DFT results

crystal  symmetry  case  theory  result
Mg6RhBi2 (10-10) surface  P-62m, No. 189  21.1-Å-thick slab  DFT-HSE06  vacuum work function 3.77 eV
BaPd6Ge4  P-6m2, No. 187  Ga substituting for Ge (9-fold site), 1 out of 12  DFT-HSE06  electronic density of states near the Fermi level (within about 0.4 eV) 0.327 states/eV per atom